DFT results

[PBE] SnSiO₄ (space group Cmmm, No. 65), (001) biaxial strain, ε = -1.5%: low-frequency dielectric constant = 14.1
[PBEsol] TiO₂ (space group P6₂22, No. 180): low-frequency dielectric constant = 8.1; vs experiment: TiO2 (rutile, P42/mnm): static permittivity = 100 (static)
[PBE] InAlN2 (space group P3m1), +3% uniaxial strain along [0001] (remark: doubtful): low-frequency dielectric constant = 12.3
[PBE] GaAl3P2As2 (space group Pm), -1% biaxial strain in the (001) plane: low-frequency dielectric constant = 11.7